GaO₃Rh (space group P6₃/mmc) was studied in r2SCAN, where its bulk elastic modulus equals 233 GPa.
The (112̄1) surface plane of lithium calcium phosphate (space group P31c) was studied in r2SCAN (remark: perhaps lowered by a distortion), where its E_surf equals 0.99 J m-2.